First-principles data

TiN(111), with a full layer of NH in the places of the next N, Ti atom (in C7H13N2Ti; bonded to 2 N and 5 C, and to N of the surface) of the adsorbed product of the step N-Ti(C5H5)(NMe2)2* + NH3 → N-Ti(C5H5)(NH2)(NMe2)* + HNMe2 (earlier: TiCp(NMe2)3 binds at N-H and loses NMe2 as HNMe2), coverage 1.08 per nm²; r2SCAN ΔSCF on r2SCAN+rVV10 geometries (remark: its lab check passed, but had no case like this; an idealized termination; its calibration, in a metal, may not carry over; the product may have lower forms; less sure for a transition metal in a compound); Ti 2p3/2 core-level binding energy (CLBE, Fermi-level reference, aligned to one measured peak) 455.79 eV
bare TiSi2 (001) substrate (C54 phase), Ti atom (bonded to 4 O, and to 2 Si of the surface) of intact adsorbed Ti(OiPr)4, coverage 0.64 per nm²; RPBE ΔSCF on r2SCAN+rVV10 geometries (remark: its lab check passed, but had no case like this; the thin slab distorts; the surface is metastable, as it has a lower form; its calibration, in a metal, may not carry over; less sure for a transition metal in a compound); Ti 2p3/2 core-level binding energy (CLBE, Fermi-level reference, aligned to one measured peak) 455.24 eV
surface-hydroxylated anatase TiO2(001) (4.7 OH_t/nm²), surface Ti atom (bonded to 5 O, and to Cl of the adsorbate; 1.6 Å below the adsorbate-free surface's top heavy atom) beside intact adsorbed MoO2Cl2, coverage 0.78 per nm²; PBEsol ΔSCF on r2SCAN+rVV10 geometries (remark: its lab check passed, but had no case like this; the real surface's full reconstruction is left out; its calibration, in a metal, may not carry over; less sure for a transition metal in a compound); Ti 2p3/2 BE (vs. E_vac of the adsorbate-free surface, one-point calibration to experiment) 462.98 eV
clean Ti(0001), surface Ti atom (bonded to 9 Ti, and to O and Ru of the adsorbate; 0.2 Å below the adsorbate-free surface's top heavy atom; one of 2 alike) beside reacted RuO4 (split into ORu (on Ti) and 3 × O (on Ti)), coverage 0.84 per nm²; r2SCAN ΔSCF on r2SCAN+rVV10 geometries (remark: its lab check passed, but had no case like this; other products may be lower); Ti 2p3/2 core-level binding energy (CLBE, Fermi-level reference, aligned to one measured peak) 453.62 eV; Ti 2p3/2 chemical shift referenced to the substrate's own Ti 2p3/2 line -0.11 eV; initial-state contribution to the Ti 2p3/2 core-level shift relative to the substrate peak -0.24 eV; Ti 2p3/2 core-level shift from the substrate line (final-state part only) 0.13 eV